Calculated properties

When the (10-11) surface of UHg2 (P6/mmm) (9.8 Å film) is calculated with rVV10, the net magnetic moment μ is 0.57 Bohr magnetons per atom.

We ran GGA-PBEsol on Heusler HoAu2In (110) (d_slab = 4.9 Å) and found that its net magnetic moment μ is 0.87 Bohr magnetons per atom.

When Pr2BiO2 (I4/mmm) is calculated with HSE, the net magnetic moment μ is 0.81 Bohr magnetons per atom.

When the (100) surface of Co5Pd2 (C2/m) (8.4 Å film) is calculated with HSE (remark: doubtful: the cells may be in different spin or electronic states, so their differences needn't come from the stated change), the net magnetic moment μ is 1.55 Bohr magnetons per atom.

When the (001) surface of CrSbSe (P213) (9.4 Å film) is calculated with r²SCAN, the net magnetic moment μ is 1.00 Bohr magnetons per atom.

When YCo2Zn (11-20) (R3m) (d_slab = 8.0 Å) is calculated with GGA-PBEsol, the net magnetic moment μ is 0.52 Bohr magnetons per atom.

When Ni7Zn3 (010) (C2/m) (d_slab = 3.6 Å) is calculated with GGA-PBEsol (remark: doubtful), the net magnetic moment μ is 0.24 Bohr magnetons per atom.

We ran r²SCAN on NaLiReI6 (P312) (remark: not the ground state) and found that its net magnetic moment μ is 0.33 Bohr magnetons per atom.

When CoPt3Ni3 (010) (Imm2) (d_slab = 9.0 Å) is calculated with DFT-LDA, the net magnetic moment μ is 0.72 Bohr magnetons per atom.

We ran r²SCAN on Mn2Pt6Ni (Fmmm) (remark: not the ground state) and found that its net magnetic moment μ is 1.11 Bohr magnetons per atom.

We ran r²SCAN on Cr4FeAl6 (Immm) (remark: not the ground state) and found that its net magnetic moment μ is 1.20 Bohr magnetons per atom.

We ran TASK on BaVF6 (R-3) and found that its net magnetic moment μ is 0.12 Bohr magnetons per atom.

When Cr2InCl6 (11-20) (P-31m) (d_slab = 6.2 Å) is calculated with DFT-LDA, the net magnetic moment μ is 0.78 Bohr magnetons per atom.

When the (11-20) surface of V2PdAgS4 (P-3m1) (7.8 Å film) is calculated with r²SCAN (remark: doubtful), the net magnetic moment μ is 0.19 Bohr magnetons per atom.

When NiTeO4 (110) (Imma) (d_slab = 4.3 Å) is calculated with GGA-PBEsol (remark: not the ground state), the net magnetic moment μ is 0.33 Bohr magnetons per atom.

When Ca4Cu3AgCo2O4S4 (C222) is calculated with BEEF-vdW (remark: doubtful), the net magnetic moment μ is 0.18 Bohr magnetons per atom.

When NaMnCl3 (R-3) is calculated with SCAN, the net magnetic moment μ is 1.00 Bohr magnetons per atom.

We ran GGA-PBEsol on Co2B (I4/mcm) and found that its net magnetic moment μ is 0.59 Bohr magnetons per atom. Measurements on it find a saturation moment per atom of 0.507 μB (Al2Cu type, bulk magnetic measurements).

We ran r²SCAN on FePd3 (11-20) (R-3m) (d_slab = 8.2 Å) and found that its net magnetic moment μ is 1.05 Bohr magnetons per atom.

We ran GGA-PBEsol on MoSn2O6 (001) (P4_2/mnm) (d_slab = 9.7 Å) and found that its net magnetic moment μ is 0.00 Bohr magnetons per atom.

We ran DFT-LDA on PbMn2Br6 (C2/m) and found that its net magnetic moment μ is 1.11 Bohr magnetons per atom.

When SrFeSn3 (Fmm2) is calculated with r²SCAN, the net magnetic moment μ is 0.34 Bohr magnetons per atom.

We ran HSE on the (10-10) surface of Sc2Mn3Ge (P63/mmc) (12.7 Å film) and found that its net magnetic moment μ is 1.57 Bohr magnetons per atom.

When NiTaO4 (100) (I4_1md) (d_slab = 9.8 Å) is calculated with SOGGA, the net magnetic moment μ is 0.13 Bohr magnetons per atom.